Calculated properties

When chalcopyrite copper aluminium diselenide (uniaxial [110] strain of +2.25%, laterally clamped) is calculated with HSE06 hybrid DFT, the computed Eg^dir is 2.176 eV, the total energy per atom referenced to zero strain is 3.740 meV atom⁻¹ and the axial stress under uniaxial loading (tensile positive) is 2.378 GPa. Experiment gives unstrained CuAlSe2 (chalcopyrite, I-42d) a band gap of 2.67 eV (298 K).
We ran HSE12s on KCu4P3 (space group R-3m) and found that its volume per atom is 17.7 Å3/atom.
When GdCoSi (space group P4/nmm) is calculated with r2SCAN meta-GGA, the lowest ω_opt(Γ) (< 0 if imaginary) is 102.0 cm⁻¹.
When SrSbAs2 (space group C2/m) is calculated with HSE06 hybrid DFT, the computed bandgap energy is 0.56 eV.
We ran HSE06 hybrid DFT on SrAuGe3 (space group I4mm) and found that its lowest ω_opt(Γ) (< 0 if imaginary) is 73.02 cm⁻¹.
When Tl4Au4Se2TeS (space group Imm2) is calculated with DFT (PBEsol), the formation energy per atom is -0.14 eV/atom.
We ran DFT-LDA on ZnPt2In (space group Pmm2) and found that its density of states within about 0.2 eV of the Fermi energy is 0.264 states/eV per atom and its avg. Fermi velocity vF is 10.81 10⁵ m/s.
When Al5P3O3 (space group Pmm2) is calculated with SOGGA, the reciprocal of the direction-averaged inverse hole effective mass is 0.399 m0.